First-principles data

## amorphous In-Ga-Zn oxide (In:Ga:Zn = 4:1:1), O atom (bonded to 2 In and 1 Ga; 2.62 Å from the defect) at interstitial H (charge -1; as H on metal; nearest metals In at 1.8 Å, In at 2.0 Å, In at 2.4 Å, In at 3.2 Å and In at 3.6 Å)
r2SCAN results
remark: not checked against measurements; a learned potential made the glass; the structure isn't a minimum in HSE06; usually not the lowest form at this charge; includes a lasting rearrangement of the glass; without the cell's charged background, about 0.2 eV higher per unit of positive charge; with the core hole its sign may differ
initial-state O 1s binding-energy shift (relative to its element's mean in the defect-free film): 0.17 eV
initial-state O 1s binding-energy shift (relative to the same atom without the defect): -0.24 eV

## fluorinated rutile GeO2(110), with 5.6 terminal F and 5.6 bridging F per nm², surface O atom (bonded to 3 Ge; 3.1 Å below the surface's top heavy atom; one of 6 alike)
r2SCAN on r2SCAN+rVV10 geometries results
Bader charge of O (ground state): -1.29 e
Bader charge of O (with the core hole, counting its charge): -0.79 e

## 4H-silicon carbide, C self-interstitial complexed with Ga replacing Si, 4H polytype, charge -1, Cs symmetry, local vibrational mode: the 2nd highest of 2, in a phonon gap
RPBE at r2SCAN's lattice results
remark: its lab check passed, but had no case like this
harmonic wavenumber: 643 cm-1

## amorphous Si3N4 surface with 4.3 NH2 nm⁻² and 4.3 NH nm⁻², reaction [CH3O3S]* + Ru(tmm)(CO)3 → [CH3O3S]Ru(tmm)(CO)2* + CO (Ru(tmm)(CO)3 = tricarbonyl(trimethylenemethane)ruthenium) at a full inhibitor layer of methanesulfonic acid (bound by MeSO3H + NH2* → CH3SO3* + NH3; 3.4 per nm²), less one molecule per cell,, 1.16 nm² cell, gas at 10 Pa
transition-state theory on optB88-vdW//r2SCAN+rVV10 results
remark: not checked against measurements; an unconfirmed saddle; its edge-sharing tetrahedra may be unusually reactive; one patch of a glass that a learned potential made; the slab has a lower form; with estimated vibrations
Arrhenius activation energy of the reaction from the adsorbed state (250 °C): 1.86 eV
log10 of the rate constant of the reaction from the adsorbed state in s⁻¹ (250 °C): -4.4
log10 of the reverse rate constant in s⁻¹ (250 °C): 8.1
log10 of the reaction probability per collision (250 °C): -15.0

## gas-phase dissociative ionization e⁻ + Rh(allyl)(CO)2 → Rh(CO)2 + allyl⁺ + 2 e⁻
B2GP-PLYP-D3(BJ)//ωB97X-D3(BJ) results
remark: not checked against measurements
thermochemical threshold energy at 0 K: 11.48 eV

## AlH(CH3)2Br adsorbed on Al3Sc(111) exposing both Al and Sc atoms
rev-vdW-DF2 results
remark: some starts fell apart, so it may be short-lived
Al-H bond length within the adsorbate: 1.83 Å

## the gas-phase ligand exchange TaF5 + Al(CH3)2Cl → TaClF4 + Al(CH3)2F
PW6B95-D3(BJ)//ωB97X-D3(BJ) results
remark: not checked against measurements
reaction enthalpy at 298 K: 4.6 kJ/mol

## low-density non-crystalline InGaZnO4 (mass density 4.75 g/cm³), O atom (bonded to 1 In, 1 Ga and 1 Zn at 1.80 to 2.07 Å), defect-free, quenched sample 3
LAK on r2SCAN geometries results
remark: such values missed their lab check; a learned potential made the glass
quadrupole coupling C_Q of ¹⁷O: 5.20 MHz

## clean p(2×2)-reconstructed Si0.5Ge0.5(100) surface with asymmetric dimers, reaction GeCl4 → GeCl3* + Cl*, 1.22 nm² cell
rev-vdW-DF2//r2SCAN+rVV10 results
remark: not checked against measurements; one random arrangement of the alloy
reaction energy (from the separated reactants to the adsorbed products, with the surface annealed): -2.88 eV

## decomposition of adsorbed CH3OH to adsorbed CH3 and adsorbed OH on the Ru(0001) surface
r2SCAN+rVV10//rev-vdW-DF2 results
remark: not checked against measurements
reaction energy (each species adsorbed separately): -1.12 eV

## otherwise H-terminated 4H-SiC(000-1), reaction Cl* → Cl(g) (desorption of a radical) at a surface C atom, a neighbouring C bears H, 0.98 nm² cell
rev-vdW-DF2//r2SCAN+rVV10 results
remark: not checked against measurements
desorption energy: 3.79 eV

## a-SiO2 with OH:Si = 1:6 (Si36O75H6 cell), one HCl molecule, at one cell's lowest site, centred 2.49 Å from the nearest atom of the undisturbed glass, closest contact H to O 1.69 Å, at rest
r2SCAN+rVV10 results
remark: the glass is a bond-switching model
Bader charge of the molecule: 0.00 e
bond length in the molecule: 1.329 Å
largest displacement of an atom of the glass: 1.11 Å
strain energy of the glass: 0.15 eV

## clean Cu(111) surface, reaction [C2H3O2]* + HfCp2Cl2 → Cl* + [C2H3O2]Hf(C5H5)2Cl* (HfCp2Cl2 = dichlorobis(cyclopentadienyl)hafnium) at a full inhibitor layer of acetic acid (bound by AcOH → C2H3O2* + ½ H2; 6.7 per nm²), 1.48 nm² cell
optB88-vdW//r2SCAN+rVV10 results
remark: not checked against measurements; a higher saddle may lie on the way; a surface atom is drawn up, over an unknown barrier; an unconfirmed saddle
transition-state energy (relative to the separated reactants): 0.43 eV
activation barrier (from the adsorbed state): 0.99 eV

## amorphous Al2O3 with 7.2 OH per nm², surface O atom (bonded to 2 Al; 2.2 Å below the adsorbate-free surface's top heavy atom) beside reacted CF2 (turned into CH2F2O (with H2O from the slab, with no bond to the surface)), coverage 0.90 per nm²
r2SCAN ΔSCF on r2SCAN+rVV10 geometries results
remark: its lab check passed, but had no case like this; one small patch, and a learned potential made the glass; the surface is metastable, as it has a lower form; other products may be lower
core-level O 1s binding energy (from the vacuum level of the adsorbate-free surface, calibrated to one measured line): 535.57 eV
core-level O 1s binding-energy shift (relative to the substrate's own line): -0.46 eV
initial-state part of the O 1s shift (relative to the substrate's own line): -0.48 eV
final-state (screening) part of the O 1s shift (relative to the substrate's own line): 0.02 eV

## loss of one H atom from adsorbed N(CH3)3 to the Ni(111) surface, leaving CH3N(CH2)CH3* and H*
harmonic transition-state theory on r2SCAN+rVV10//rev-vdW-DF2 results
remark: the same calculation in rev-vdW-DF2 missed its lab check on barriers
log10 of the forward rate constant in s⁻¹ (200 °C): 5.2
log10 of the forward rate constant in s⁻¹ (300 °C): 6.5
log10 of the forward rate constant in s⁻¹ (400 °C): 7.4
log10 of the backward rate constant in s⁻¹ (300 °C, per site at unit coverages): 4.8
log10 of the reaction probability per collision from the gas (300 °C): -0.2

## first intermediate in the aqueous cleavage of the Ga-O bond of Ga(OH)2(H2O)-OGa(OH)2(H2O) (a cluster model of Ga2O3) by HF2⁻ with NH4⁺, 3 further explicit waters, etchant at 1 mol/L, its parts already together, a path on which the metal first binds the new group; at this point: with the bond whole and a new group other than water on the metal
B3LYP-D4/C-PCM results
Ga-O distance (bond to the leaving group): 1.898 Å
Ga-F distance (new bond): 1.825 Å
angle between the new bond and the bond to the leaving group: 106 degrees

## isolated neutral H–Fe diatomic system, lowest electronic state found, relative to the separate atoms
scalar-relativistic CCSD(T) results
remark: not checked against measurements; less sure, as one determinant describes the pair poorly
interaction energy (1.1 Å apart): 0.763 eV
interaction energy (1.2 Å apart): -0.373 eV
interaction energy (1.3 Å apart): -1.057 eV

## gas-phase dissociative electron attachment e⁻ + MoCl2(PMe3)2 → MoCl(PMe3)2 + Cl⁻
r2SCAN-D4//ωB97X-D3(BJ) results
remark: not checked against measurements; a ground state's spin is unsure
thermochemical threshold energy at 0 K: 1.02 eV

## tungsten carbide (WC) in #187, Cu diffusing by the vacancy mechanism, on C's site, paired with a vacancy of C
r2SCAN results
remark: not checked against measurements; activation energies built on it missed their lab check
migration barrier (within the (001) plane): 2.83 eV
upper bound on the migration barrier (in all three dimensions): 5.18 eV
top of the highest hop in which the guest moves (above the lowest guest-vacancy pair): 0.56 eV

## gas-phase oxidative addition Rh(C2H4)(acac) + NH3 → RhH(C2H4)(acac)(NH2), acac: acetylacetonate
PBE0-D3(BJ)//ωB97X-D3(BJ) results
remark: the same calculation in ωB97M-V missed its lab check on activation energies
activation enthalpy at 298 K (from separated reactants, singlet path): -0.3 kJ/mol

## single Mg adatom on clean tetragonal W2N(001) (β-Mo2N structure)
r2SCAN+rVV10 results
remark: this method missed its lab check on barriers; the program warned about an electronic state; the slab's magnetism may be an artefact; the surface is metastable, as it has a lower form
hopping diffusion barrier in the easiest direction: 0.570 eV

## clean Mo(110) surface, MoOCl4 adsorbed on a full inhibitor layer of butanethiol (bound by BuSH → C4H9S* + ½ H2; 5.9 per nm²), 1.54 nm² cell
r2SCAN+rVV10 results
remark: not checked against measurements; it binds more strongly between the inhibitors; the adsorbed precursor is ionized, so this holds only at about one per cell
molecular adsorption energy (negative if bound): -2.08 eV

## polar orthorhombic (Pca21) Hf0.5Zr0.5O2 with Si on 6.25% of the cation sites and uncompensated vacancies on 3.12% of the O sites, stress-free, one quasi-random Hf15Zr15Si2O62 cell, uniform polarization reversal through the tetragonal structure
LDA results
remark: not checked against measurements; the polar phase is strongly distorted
switching barrier: 56.8 meV per formula unit
energy of the reversed state relative to the start, with the dopants left in place: 55.1 meV per formula unit
spontaneous polarization (half the charge switched along c): 43.1 μC/cm²

## amorphous In-Ga-O with In:Ga = 3:1, In atom (bonded to 5 O; to 7 O without the defect; 3.91 Å from the defect) at an O vacancy holding two H (charge +2; as one H on metal and a hydroxyl; the missing O was bonded to 1 In and 2 Ga; nearest metals In at 1.8 Å, Ga at 1.8 Å, Ga at 2.7 Å, Ga at 2.9 Å and Ga at 3.5 Å)
r2SCAN results
remark: not checked against measurements; a learned potential made the glass; without the cell's charged background, about 0.2 eV higher per unit of positive charge; with the core hole its sign may differ
initial-state In 1s binding-energy shift (relative to its element's mean in the defect-free film): -0.01 eV
initial-state In 1s binding-energy shift (relative to the same atom without the defect): 0.23 eV